First-principles data

crystal & symmetry & system & method & remark & result & expt. \\
\hline
orthorhombic HfSn$_{2}$GeO$_{8}$ & Cmm2, no. 35 & - & LDA & - & lattice constant a 6.578 Å; lattice constant b 6.610 Å; lattice constant c 6.229 Å & - \\
CN$_2$Nb$_2$W & P3m1, No. 156 & - & PBE & - & computed band gap 0.00 eV & - \\
(11$\bar{2}$0) trigonal ordered Ge$_{0.25}$Si$_{0.75}$ surface & P3m1, no. 156 & 3.9-Å-thick slab passivated with hydrogen & LDA & - & electron affinity 2.81 eV & - \\
(11$\bar{2}$0) rhombohedral TiNbRu$_{4}$Al$_{2}$ surface & R$\bar{3}$m, no. 166 & 8.6 Å thick layer & PBEsol & - & mean distance to the nearest neighbour 2.551 Å; distance between the film's outermost nuclei 6.575 Å; shortest distance between two atoms 2.500 Å & - \\
rhombohedral PbSnI$_{6}$ & R3, no. 146 & - & PBE+D3 & - & computed band gap 0.50 eV & - \\
altaite (lead telluride) & - & (001) face, 9.6 Å thick layer & PBEsol & - & mean distance to the nearest neighbour 3.126 Å; distance between the film's outermost nuclei 6.358 Å; shortest distance between two atoms 3.073 Å & - \\
cubic ordered KI$_{0.75}$Cl$_{0.25}$ & Pm$\bar{3}$m, no. 221 & - & RPBE & - & computed widest gap near the Fermi level 4.462 eV; computed gap between filled and empty levels 4.462 eV & - \\
tetragonal La$_{3}$TeS$_{2}$ & I4/mmm, no. 139 & - & PET-OMAD-S (machine-learned potential) & - & shear modulus (Hill average) 16.10 GPa; Young's modulus (Hill average) 44.23 GPa; elastic constant C11 82.83 GPa; elastic constant C12 81.93 GPa; elastic constant C13 7.68 GPa; elastic constant C33 166.8 GPa & - \\
monoclinic Hf$_{3}$S$_{2}$Se$_{2}$Te$_{2}$ & C2/m, no. 12 & - & rev-vdW-DF2 & - & density of states within about 0.2 eV of the Fermi level 0.155 states/eV per atom & - \\
orthorhombic TaNb$_{2}$N$_{3}$ & Amm2, no. 38 & - & PBE & doubtful & density of states within about 0.2 eV of the Fermi level 0.080 states/eV per atom & - \\
rhombohedral CdZnAsI & R3m, no. 160 & aluminum dopant on a zinc site (Al$_{\mathrm{Zn}}$), substitution level 1/7 & PBE & - & computed widest gap near the Fermi level 0.414 eV; computed gap between filled and empty levels 0.000 eV & - \\
(11$\bar{2}$0) trigonal Al$_{3}$N$_{2}$As surface & P3m1, no. 156 & 8.2 Å thick layer & PBEsol & - & mean distance to the nearest neighbour 1.966 Å; distance between the film's outermost nuclei 8.366 Å; shortest distance between two atoms 1.810 Å & - \\
GeSb$_{2}$Se$_{2}$Te$_{2}$ & - & sheet & PBEsol & - & lattice constant a 4.060 Å; height between the outermost atoms 10.73 Å & - \\
CaBGeP & - & (100) film, roughly 8 angstroms thick, using the ordered phase's crystallographic axes, outermost germanium atoms replaced by silicon & PBEsol & - & density of states within about 0.2 eV of the Fermi level 0.254 states/eV per atom & - \\
monoclinic MoReS$_{4}$ & Cm, no. 8 & - & PBE & doubtful: it includes the strain energy of another functional's geometry & formation energy -0.63 eV/atom & - \\
CdZn5S2O4 & P3m1 & - & SevenNet-0 (machine-learned potential) & - & elastic Debye temperature 312.6 K & - \\
orthorhombic SrCaCu$_{3}$O$_{5}$ & Imm2, no. 44 & - & PBEsol & - & volume 11.7 Å³/atom & - \\
(010) monoclinic ordered Ga$_{0.75}$Al$_{0.25}$P$_{0.5}$As$_{0.5}$ surface & Cm, no. 8 & 6.0 Å thick layer & MS2 & doubtful: it includes the strain energy of another functional's geometry & surface energy 0.87 J/m2 & - \\
(110) half-Heusler hafnium nickel tin surface & F$\bar{4}$3m, no. 216 & 8.6 Å thick layer & PBE & - & surface energy 1.88 J/m2 & - \\
CuAu-ordered InGaP2 & P-4m2 & neutral Ga vacancy, 32-atom cell & PBEsol & - & computed widest gap near the Fermi level 0.741 eV; computed gap between filled and empty levels 0.000 eV & InGaP2 (phase not stated): band gap 1.83 eV (p-type) \\
(111) vacancy-ordered double perovskite cesium hexachlorostannate surface & Fm$\bar{3}$m, no. 225 & 12.4 Å thick layer & PBE & - & surface energy 0.06 J/m2 & - \\
(11$\bar{2}$0) trigonal TiWC surface & P3m1, no. 156 & 4.5 Å thick layer & PBE & - & density of states within about 0.2 eV of the Fermi level 0.780 states/eV per atom & - \\
dreyerite (bismuth vanadate) & - & (110) face, 7.7 Å thick layer & HSEsol & - & electron affinity 5.05 eV & - \\
(100) FeB-type titanium monosilicide surface & - & 9.8 Å thick layer & PBE & - & surface energy 2.33 J/m2 & - \\